Simulation summary

| crystal | space group | method | result |
|---|---|---|---|
| MgCrO4·5H2O | P-1 | r²SCAN+rVV10 shifted to the HSE06 gap | threshold energy for direct absorption of 1 per micrometer 4.61 eV; calculated E_onset − Eg 0.05 eV; threshold energy for direct absorption of 10 per micrometer 4.66 eV; absorption coefficient at 589 nm from direct transitions 0.00 per μm; limiting efficiency of a 0.5-micrometre-thick solar cell based on the direct absorption spectrum 0.0 % |
| Rb2SiTe3O12 | R-3m | DFT (r2SCAN) | Rb-site Vzz 0.98 ×10²¹ V/m²; (Vxx − Vyy)/Vzz at the Rb site 0.00; unsigned quadrupole coupling constant (QCC) of Rb 3.15 MHz; highest ν_NQR(Rb) 1.58 MHz; Si-site Vzz -0.33 ×10²¹ V/m²; (Vxx − Vyy)/Vzz at the Si site 0.00 |
| Tm-Mn-Al compound TmMn4Al8 | I4/mmm | DFT (r2SCAN) | average QTAIM charge of Tm 1.49 e; average QTAIM charge of Mn -1.27 e; average QTAIM charge of Al 0.45 e |
| scandium titanium vanadium oxide (ScTiV2O6) | R3 | hybrid DFT (HSE06) | calculated E_gap 1.4 eV |
| ZnH2Cl2 | P42/mmc | DFT (r2SCAN) | r2SCAN gap without SOC 5.23 eV |
| La-Pt-Au compound LaPt4Au | F-43m | DFT (r2SCAN) | CIELAB lightness 76; CIELAB a* -2; CIE 1976 b* coordinate -6; colour coordinate C* (CIELAB) 6 |
| LaMg2InSn | I4mm | DFT (r2SCAN) | volume-normalised absorption cross-section of a small spherical particle in water over 400–700 nm 16 μm²/μm³; volume-normalised absorption cross-section of a small spherical particle in water over 700–1350 nm 6.2 μm²/μm³ |
| silver lead bismuth fluoride (Ag2PbBiF8) | P-1 | DFT (r2SCAN) | magnetization 0.063 T; spin polarization at EF -100 % |
| Sr3Sb2Te2S4 | R-3m | r²SCAN+rVV10 shifted to the HSE06 gap | static refractive index n(0) 3.16; ε∞ 10.0; 589 nm refractive index 3.98; long-wavelength Δn 0.224; Δn at 589 nm 0.724; threshold energy for direct absorption of 1 per micrometer 1.60 eV |
| strontium magnesium ruthenium oxide (Sr10MgRu4O20) | I4/m | DFT (r2SCAN) | enthalpy of formation -2.5 eV/atom |
| potassium lead neptunium sulfide (K2PbNp3S8) | R3m | r²SCAN+rVV10 shifted to the HSE06 gap | n(E ⊥ c) at 589 nm 2.57; RI at 589 nm (along c) 2.32 |
| cesium protactinium telluride (Cs3PaTe4) | Cmmm | r²SCAN+rVV10 | Pa–Te nearest-neighbor distance 2.91 Å; Cs–Te nearest-neighbor distance 3.66 Å |